Calculated properties

| Compound | Space group | Theory | Formation energy [eV/atom] |
|---|---|---|---|
| ZnSnO3 | C2/m | MACE-MPA-0 (machine-learned potential) | -1.7 |